Task: estimate the LAK on r²SCAN geometries result for an In atom (bonded to 5 O; 3.79 Å from the defect) at an O vacancy (charge 0; the missing O was bonded to 3 In; nearest metals In at 1.7 Å, In at 1.8 Å, In at 2.1 Å, In at 3.5 Å and In at 3.8 Å) in a-In-Zn-O (cation ratio In:Zn = 5:1) (remark: such values missed their lab check, which had only other elements; a learned potential made the glass; it may ionize in a larger cell).
Answer: quadrupole coupling C_Q of ¹¹⁵In 233 MHz

Q: What does HSE06 on r²SCAN geometries give for an In atom (bonded to 5 O; 3.37 Å from the defect) at interstitial H (charge -1; as H on metal; nearest metals Ga at 1.7 Å, In at 1.9 Å, Ga at 3.0 Å, In at 3.2 Å and In at 3.4 Å) in amorphous In-Ga oxide (In:Ga = 2:1) (remark: such values missed their lab check, which had only other elements; a learned potential made the glass; the structure isn't a minimum in HSE06; usually not the lowest form at this charge)?
A: The quadrupole coupling C_Q of ¹¹⁵In is 121 MHz.